Calculations on SnPdLa (P-62m) with HSE06 (remark: doubtful: it includes the strain energy of another functional's geometry) yield a formation energy from the elements of -1.10 eV per atom. Calculations on neutral antisite P on the As sublattice (site 2 of 4) in Al2PAs (R3m) (48-atom cell, from the pure elements) with MACE-MPA-0 (machine-learned potential) yield a formation enthalpy of -0.36 eV. Calculations on a neutral Mn-on-Hf antisite (20-fold site) in Hf3Cr2Mn7 (C2/m) (36-atom cell) with r2SCAN (remark: doubtful) yield a density of states N(E) averaged over approximately EF ± 0.4 eV of 0.767 states/eV per atom and an electron spin polarization in an energy window around EF of -21.61 %. Calculations on the (110) facet of GaNi2Zr2Sb (I-42d) (10.5 Å film) with PBEsol yield a work function of 3.94 eV. With r2SCAN, we obtain for a neutral vacant Zr site in GaIrZr4 (P4/mcc) (24-atom cell) a density of states N(E) averaged over approximately EF ± 0.4 eV of 1.057 states/eV per atom. Calculations on GaAgBr2I2 (P1) with HSE06 yield a computed largest gap near EF of 3.692 eV and a computed HOMO-LUMO energy gap ΔEHL of 3.692 eV. Calculations on Pd5Mo (P-62m) with PET-OMAD-S (machine-learned potential) yield an elastic stiffness constant C44 of 56.91 GPa, a Poisson's ratio (Hill) of 0.354, a longitudinal wave velocity of the polycrystalline aggregate of 5.166 km s⁻¹, a S-wave velocity of the polycrystalline material of 2.453 km s⁻¹ and a θD from the mean sound velocity of 336.8 K. Calculations on Cd substituting for Bi in Bi4Si3O12 (I-43d) (1 in 8) with r2SCAN+D3(BJ) yield a net magnetic moment of the simulation cell (spin only) of 1 μ_B and a maximum local spin moment of 0.069 μ_B. Calculations on the (100) surface of Sr2CoTcO6 (I4/m) (10.9 Å film) with PBEsol (remark: not the ground state) yield a total magnetic moment per atom of 0.20 μB per atom. Calculations on the (10-10) surface of Mg4AuZn3 (R-3m) (4.0 Å film) with PBEsol yield a surface energy σ of 1.00 J/m^2. Calculations on the (0001) surface of Pt3Pd (P63/mmc) (9.3 Å film) with HSE06 yield a work function of 5.71 eV. Calculations on the (100) facet of ZnNaRbS2 (C2/c) (10.1 Å film) with HISS+SOC yield an electron affinity χ of 2.92 eV.